Computed values

| Formula | Symmetry | Method | Result |
|---|---|---|---|
| Ag2Cr2GeS6 | C2/m | r2SCAN and HSE06 | electronic permittivity 6.82; ionic permittivity 2.65; refractive index 2.61; birefringence 0.281; reflectance below the gap 0.199; electronic polarisability 35.9 Å³ per formula unit |
| Bi₄TeS₅ | C2/m, no. 12 | HSE06 hybrid DFT | electronic permittivity 16.1; refractive index 4.02; birefringence 0.998; reflectance below the gap 0.362; electronic polarisability 59.0 Å³ per formula unit |